Compound & Space group & System & Functional & Remark & Result \\
\hline
gaseous GaCl2(NMe3) & - & name: dichloro(trimethylamine)gallium & CCSD(T)//ωB97X-D3(BJ) & not checked against measurements & VIE 7.57 eV; IP_ad 6.27 eV; EA_v 1.25 eV; EA_adiab 2.18 eV; E(neutral) − E(anion) at the anion's equilibrium geometry 3.26 eV \\
aqueous-phase Si–N bond breaking by HF in silicon nitride modeled by the SiF$_3$-NHSiH$_3$ cluster & - & 2 further explicit waters, etchant at 1 mol/L, associative path & LC-ωPBE-D3(BJ)/SMD//B3LYP-D4 & this method missed its lab check; the change with temperature is unreliable; rough, as its top isn't a saddle; ωB97M-V's Si-N barriers are far below those from measured etch rates & decadic logarithm of the Eyring–Polanyi rate per bond in s⁻¹ at 80 °C with etchant at 1 mol dm⁻³ 5.9 \\
amorphous Ga-Zn oxide (Ga:Zn = 1:1) & - & Zn atom (neighbours O at 1.95, 2.09, 2.14 and 2.46 Å; H at 1.67 Å; nearest metal Zn at 2.88 Å; 1.67 Å from the defect) at an O vacancy holding one H (charge +1; as H on metal; the missing O was bonded to 1 Ga and 2 Zn; nearest metals Zn at 1.7 Å, Zn at 2.0 Å, Ga at 2.9 Å, Ga at 3.0 Å and Ga at 3.4 Å) & DFT-r2SCAN & not checked against measurements; a learned potential made the glass; without the cell's charged background, about 0.2 eV higher per unit of positive charge; with the core hole its sign may differ & Zn 1s BE shift (initial state only) vs. mean Zn BE of the defect-free film 0.76 eV; Zn 1s binding energy shift in the initial-state approximation, relative to the same atom without the defect 0.60 eV \\
Zn in place of Al at the Σ = 5 (310) symmetric tilt grain boundary (tilt axis [001]) in θ-CuAl$_2$ & - & substituting for Al 1.5 Å from the boundary plane, one solute atom per 0.91 nm² & DFT-r2SCAN & not checked against measurements & segregation energy E$_{seg}$ (zero: solute substituting in bulk CuAl$_2$, negative: bound) -0.07 eV \\
amorphous InGaZnO_x (In/Ga/Zn molar ratio 1/1/2) & - & O atom (bonded to 1 In, 1 Ga and 1 Zn; 2.99 Å from the defect) at an O vacancy holding two H (charge +2; as one H on metal and a hydroxyl; the missing O was bonded to 1 In, 1 Ga and 2 Zn; nearest metals Zn at 2.0 Å, Zn at 2.0 Å, In at 2.2 Å, Ga at 2.4 Å and Zn at 3.4 Å) & LAK on r²SCAN geometries & such values missed their lab check; a learned potential made the glass & ¹⁷O NMR quadrupolar coupling parameter C_Q 5.46 MHz \\
amorphous InGaZnO$_4$ generated with a cooling rate of 3 K/ps & - & O atom (neighbours Ga at 1.83 Å (which has 4 O), Zn at 1.88 Å (4 O), Zn at 2.02 Å (4 O)), defect-free, quenched sample 7, 1 eV broadening, energy scale calibrated to ZnO's measured peak & r²SCAN with a full core hole & such values missed their lab check; a learned potential made the glass & E$_{onset}$ (O K-edge, σ = 0.25 Mb) 532.11 eV; normalized first moment of the O K-edge XAS spectrum over 528–548 eV 538.65 eV; oxygen K-edge absorption peak energy (1st of 3 peaks) 534.4 eV; O K-edge XAS peak position (peak 2 of 3) 536.1 eV; energy position of peak 3 of 3 in the O K-edge absorption spectrum 542.2 eV \\
α-Al$_2$O$_3$(1$\bar{1}$02) (initially bare) at a coverage of 6.6 HF/nm² & - & 1.22 nm² cell & r²SCAN+rVV10 & - & Q$_{Bader}$ (mean, before modification) of surface Al that ends up bonded to 1 added F 2.58 e; post-modification mean Bader charge of surface Al bound to 1 added F 2.61 e; mean Al–O back-bond length before modification, for back bonds that stay intact, surface Al bonded to 1 of the added F 1.869 Å; average backbond length to O after the modification for surface Al bound to 1 of the added F (intact backbonds only) 1.956 Å \\
OH-covered monoclinic HfO$_2$($\bar{1}$11) (2.3 terminal OH nm⁻², 2.3 bridging OH nm⁻²) & - & band of the antisymmetric Hf-O stretch of O bonded to three Hf and Ru (one mode per cell) at the reacting site after the step O-H* + Ru(EtCp)(dmpd) → O-Ru(EtCp)* + Hdmpd (dmpd = 2,4-dimethylpentadienyl), 1.3 nm² cell & DFT-PBEsol & not checked against measurements; the product may have lower forms; less sure, as it couples to atoms that were held & IR intensity per cell from the dynamic dipole normal to the surface 1.0 km/mol \\
C & Fd-3m & Be on C's site, charge -1, spin 1/2, about C3v symmetry, nucleus: C with 3 C at 1.50 Å and 1 Be at 1.79 Å, with the most spin & PBEsol on HSE06 geometries & - & ¹³C Fermi contact term a 76.6 MHz; anisotropic ¹³C HFC A$_{aniso}$ (A∥ = A$_{iso}$ + 2A_aniso) 40.0 MHz; atomic spin population (Voronoi partitioning) 0.332 electrons \\
CuAu-type GaInAs$_2$ & - & Au replacing Ga, net spin 0 μB at charge 0 and 1 μB at charge -1 & DFT-HSE06 & the spin is unsure; such energies were too low in their lab check & vertical PL energy, conduction band electron captured by the defect at q = 0 0.24 eV; E$_{abs}$ for electron photoemission to the conduction band from q = -1 (vertical) 0.40 eV; photon energy of vertical emission on hole capture at charge -1, if radiative 0.23 eV; Franck-Condon photoionization energy for hole release from charge 0 0.39 eV \\
Ru diffusion along the coincidence interface of Cu(111) with β-Si3N4(0001) & - & matched at 9:1 surface cells, rotated by 0°, Si3N4 strained by -0.3% and -0.3% & RPBE & the same calculation in r2SCAN missed its lab check; an idealized interface; may depend on the cell's width & energy barrier for Ru interstitial or interstitialcy migration along [$\bar{1}$01] 1.93 eV; energy barrier for Ru interstitial or interstitialcy migration along [1$\bar{2}$1] 1.93 eV \\
amorphous In-Ga-Zn oxide (In:Ga:Zn = 3:1:1) & - & O atom (neighbours Ga at 1.80 Å (which has 4 O), Ga at 1.82 Å (3 O); 3.84 Å from the defect) at an O vacancy holding one H (charge -1; as H on metal; the missing O was bonded to 2 In, 1 Ga and 1 Zn; nearest metals Zn at 2.0 Å, Ga at 2.1 Å, In at 2.3 Å, In at 2.5 Å and In at 3.2 Å) & DFT-r2SCAN & such values missed their lab check; a learned potential made the glass; it may ionize in a larger cell; metals trap two of the electrons, and in HSE06 such forms are almost never as stable as charge +1 & ¹⁷O NMR quadrupolar coupling parameter C_Q 4.34 MHz; quadrupolar asymmetry parameter η$_Q$ 0.80 \\
the aqueous cleavage of the Ga-O bond of Ga(OH)2(H2O)-OIn(OH)2(H2O) (a cluster model of an oxide of In, Ga, Zn or Sn, such as IGZO or ITO) by F⁻ & - & 3 further explicit waters, etchant at 1 mol/L, a path on which the metal first binds the new group & ωB97M-V/C-PCM//B3LYP-D4 & this method missed its lab check; the metal has fewer neighbors than in many solids, so may react far more easily than its film; the metal may hold too few waters; ωB97M-V's barriers on metals are below measured ones; forms with a further bridge, which can be much lower, were left out & Gibbs energy of activation at 25 °C taken as the largest increase from the reactants or any preceding minimum 27.0 kJ/mol \\
In$_4$NiCa & Cmcm & (110) top surface, current in that plane and perpendicular to [001], single crystal with fully diffuse surfaces & r²SCAN + a Boltzmann size-effect model & not checked against measurements; its bulk resistivity comes from a calculation that missed its lab check & resistivity of a 5 nm wide square wire at 295 K 57.5 μΩ-cm; resistivity of a 10 nm wide square wire at 295 K 39.4 μΩ-cm; resistivity of a 20 nm wide square wire at 295 K 29.9 μΩ-cm \\
complex of added Cl and an N dangling bond (two Si nearest neighbors) in the vicinity of the Si$_4$O$_5$N$_2$/Si(001) interface & - & 4.5 Å into the amorphous Si4O5N2 from interface 2 & DFT-HSE06 & one site in one model & total spin moment in charge state 0 0.00 μB; distance from the Cl atom to its nearest bonded neighbor, N, in the 0 charge state 1.721 Å; partial charge of the chlorine atom from intrinsic atomic orbitals, charge state 0 0.14 e \\
Ir & Fm$\bar{3}$m & brittle cleavage along a (111) sheet of Ge solutes occupying Ir lattice sites, 3.91 Ge per nm² or 1 per 4 primitive cells of the plane, neutral cell, cut between atomic planes 2.22 Å apart, with Ge on the relaxed surface after cleaving & DFT-r2SCAN & - & work function Φ (of the face with Ge) 5.13 eV \\
all-amorphous Al$_2$O$_3$-on-InGaZn$_4$O$_7$ stack & - & Zn atom (bonded to 2 O at 1.96 to 2.09 Å and 1 Ga at 2.38 Å; 1.7 Å from the defect's centre; 0.1 Å into the amorphous Al2O3 from the interface) at an O vacancy (charge 0; 1.0 Å into the amorphous InGaZn4O7 from the interface) in a stack & DFT-HSE06 & one small model of the interface; includes a wider rearrangement of the stack; atoms move off their sites & ground-state intrinsic atomic orbital (IAO) charge on the zinc atom 1.32 e \\
amorphous SiO$_2$ with a surface OH density of 4.1 nm⁻² & - & reaction O-H* + O-InCl2* → (O)2InCl* + HCl (later ligand exchange; following O-H* + InCl3 → O-InCl2* + HCl; the grafted In is bonded to one O and one OH of the surface), 1.45 nm² cell & r²SCAN+rVV10 & may be largely strain; one patch of a glass that a learned potential made & ΔZPE of the reaction to the separated products -0.15 eV \\
rutile TiO$_2$ & P4$_2$/mnm & Ga replacing Ti, net spin 2 μB at charge +1 and 1 μB at charge 0 & HISS + one-dimensional multiphonon theory with HSE06 coupling & depends on the cell's size; the host also self-traps holes; from an extrapolated curve; such values missed their lab check badly, and real capture can be far faster & direct NMP hole capture cross section, 300 K, charge state 0 2.4e-15 cm² \\
a 4-atom Re cluster on Pt(111) & - & lowest form found, unreacted with the surface & DFT-PBEsol & the same calculation in r2SCAN+rVV10 missed its lab check & per-atom dissociation energy of the supported cluster into isolated adatoms 1.22 eV; reaction energy for cluster(N) → cluster(N−1) + isolated adatom, all adsorbed 1.91 eV; excess energy per atom relative to the bulk metal 1.77 eV; per-atom atomisation energy of the adsorbed cluster into gas-phase atoms, leaving the clean slab 7.01 eV; ΔE of fission into supported clusters of size 2 and 2 2.58 eV \\
pristine ($\bar{1}$11) facet of m-ZrO$_2$ & - & surface O atom (bonded to 3 Zr, and to Sn of the adsorbate; 0.4 Å below the adsorbate-free surface's top heavy atom) beside intact adsorbed Sn(NMe2)4, coverage 0.75 per nm² & r²SCAN ΔSCF on r²SCAN+rVV10 geometries & its lab check passed, but had no case like this & BE(O 1s) relative to E$_{vac}$ of the surface prior to adsorption (single-line experimental calibration) 534.93 eV; binding energy offset of the oxygen 1s photoemission peak from the substrate's own peak -0.22 eV; initial-state contribution to the O 1s core-level shift relative to the substrate peak -0.10 eV; final-state component of the O 1s CLS (referenced to the substrate line) -0.12 eV \\
AlN & P6$_3$mc & Ni replacing Al at a screw-type threading dislocation with a c-type Burgers vector, Burgers vector [0001], line along [0001], lowest core structure found, one defect per 10.0 Å of line & HSE06 on r²SCAN geometries & not checked against measurements & most stable charge state at the dislocation core with the Fermi level at mid-gap -1 e; equilibrium charge state q in the bulk for E$_F$ = E$_{VBM}$ + E$_g$/2 -1 e; ε(+1/0) − E$_{VBM}$,bulk at the core 1.87 eV; ε(0/-1) − E$_{VBM}$,bulk at the core 2.79 eV; (+1/0) transition level above the bulk valence band maximum for the defect in bulk material 0.16 eV; (0/-1) transition level above the bulk valence band maximum for the defect in bulk material 2.21 eV \\
AlRu & Pm$\bar{3}$m & freestanding 1.04-nm-thick (100)-oriented thin film, 7 atomic layers, both faces Al-terminated, with 5.6 H atoms/nm² adsorbed in an ordered layer on the top face, 300 K, current along [010], by projection on atomic spheres & DFT-r2SCAN & - & fraction of the ballistic conductance carried by layer 5 from the top (Al) 0.8 % \\
sphalerite-type Al$_{0.67}$Sc$_{0.33}$N with Mg and Ti occupying 4.17% and 4.17% of the cation sublattice, respectively & - & stress-free, one quasi-random Al28Sc16Ti2Mg2N48 cell & DFT (LDA) & not checked against measurements & unit-cell dimension a 4.516 Å \\